{"compound": "Bi3InMo2O12", "space_group": "C2/c", "system": "In antisite on the Mo site, defect formation energy minimized over growth conditions", "method": "r2SCAN with HSE06 band edges", "E_f(q = 0, EF = E_VBM) [eV]": 4.24, "E_f(q = -2, EF = E_VBM) [eV]": 6.67, "E_f(q = -3, EF = E_VBM) [eV]": 7.93}
{"compound": "LaPt", "space_group": "Cmcm", "system": "(110) surface, ending in Pt over La", "method": "DFT-r2SCAN", "work function φ [eV]": 3.57}
{"compound": "β-lithium orthotantalate", "system": "O vacancy defect, Wyckoff position 8f (0.2, 0.12, 0.37)", "method": "r2SCAN with HSE06 band edges", "remark": "further charges may be stable", "ZPL (h⁺ capture at q = +1) [eV]": 3.83, "Franck–Condon relaxation energy on hole trapping by the +1 charge state [eV]": 1.47, "mean phonon energy ħω for hole capture at q = +1 [meV]": 62, "S (Huang–Rhys, lower bound) for h⁺ capture at q = +1": 23.8, "classical activation barrier to radiationless hole capture at a centre of charge +1 [eV]": 0.95, "emission maximum assuming radiative hole capture by a center of charge +1 [eV]": 2.36}
{"compound": "Hf2N2Se", "space_group": "P63/mmc", "method": "r2SCAN with HSE06 band edges", "p-type pinning level above the valence band edge [eV]": -0.18, "n-type doping limit below the CBM [eV]": -1.20}
{"compound": "La10Si8O3", "space_group": "P6/mmm", "system": "(0001) surface, ending in La7O3 over La3Si8", "method": "DFT-r2SCAN", "work function φ [eV]": 2.81}
{"compound": "KSc2F7", "space_group": "Cmmm", "system": "Zr replacing Sc", "method": "DFT-HSE06", "ε(+/0) − Ev [eV]": 7.33, "Ec − ε(+/0) [eV]": 1.02}
{"compound": "SrCa(CO3)2", "space_group": "Pmc21", "system": "La on Sr's site, in the growth that favours it most", "method": "r2SCAN with HSE06 band edges", "remark": "further charges may be stable", "ΔHf (EF = E_VBM + Eg/2) [eV]": 0.14}
{"compound": "HZO", "space_group": "Pc", "system": "vacancy-vacancy pair (v_O–v_O), atomically ordered alloy", "method": "DFT-HSE06", "E_bind for (v_O–v_O)^•••• formed from v_O^•• + v_O^•• (energy released on pairing) [eV]": -0.10, "E_bind for (v_O–v_O)^•• formed from v_O^• + v_O^• (energy released on pairing) [eV]": 0.03, "E_bind for (v_O–v_O)^• formed from v_O^× + v_O^• (energy released on pairing) [eV]": 0.06, "E_bind for (v_O–v_O)^× formed from v_O^× + v_O^× (energy released on pairing) [eV]": 0.01, "E_bind for (v_O–v_O)′′ formed from v_O′ + v_O′ (energy released on pairing) [eV]": 0.32, "E_bind for (v_O–v_O)′′′′ formed from v_O′′ + v_O′′ (energy released on pairing) [eV]": 0.32}
{"compound": "orthorhombic scandium molybdate(100)", "system": "O termination above O and MoO", "method": "DFT-r2SCAN", "occupied surface-state energy referenced to the valence band top [eV]": 0.28, "directionally averaged tensile surface stress [N/m]": 0.6}
{"compound": "praseodymium borate", "space_group": "Pnma", "system": "H at an interstitial site, defect formation energy minimized over growth conditions", "method": "r2SCAN with HSE06 band edges", "E_f(q = +1, EF = E_VBM) [eV]": -1.77, "E_f(q = -1, EF = E_VBM) [eV]": 6.07}
{"compound": "InAl3P4", "space_group": "P-43m", "system": "P antisite on the Al site", "method": "r2SCAN with HSE06 band edges", "ε(2+/+) − Ev [eV]": 1.16, "Ec − ε(2+/+) [eV]": 1.24, "ε(+/0) − Ev [eV]": 1.51, "Ec − ε(+/0) [eV]": 0.90, "ε(0/-) − Ev [eV]": 2.05, "Ec − ε(0/-) [eV]": 0.36}
{"compound": "Ba2ZnS3(013)", "space_group": "Pnma", "system": "Zn termination above Ba, from the bulk band edges", "method": "r2SCAN+rVV10", "CBM depth below vacuum [eV]": 2.20}
{"compound": "CaMg2Au(010)", "space_group": "Cmcm", "system": "Ca termination above 2 Mg", "method": "DFT-r2SCAN", "outward shift δz of outer Ca atoms with respect to mid-slab [Å]": -0.12}
{"compound": "zinc-blende InP", "space_group": "F-43m", "system": "O on P's site next to a vacancy of In", "method": "DFT-r2SCAN", "remark": "O_P–v_In can rearrange into a lower defect; v_In can rearrange into a lower defect", "E_bind for (O_P–v_In)^× formed from O_P^• + v_In′ (energy released on pairing) [eV]": 1.40, "E_bind for (O_P–v_In)′ formed from O_P^• + v_In′′ (energy released on pairing) [eV]": 1.64, "E_bind for (O_P–v_In)′′ formed from O_P^• + v_In′′′ (energy released on pairing) [eV]": 1.88}
{"compound": "Zn2Si2As3P", "space_group": "C2", "system": "Si antisite on the Zn site", "method": "DFT-HSE06", "ε(2+/+) − Ev [eV]": 1.22, "Ec − ε(2+/+) [eV]": 0.57, "ε(+/0) − Ev [eV]": 1.41, "Ec − ε(+/0) [eV]": 0.38}
{"compound": "Mg3ZnS4", "space_group": "P-43m", "system": "neutral S vacancy, S-rich", "method": "DFT-r2SCAN", "unrelaxed defect formation energy [eV]": 4.88, "change in total magnetic moment [Bohr magnetons]": 0.0}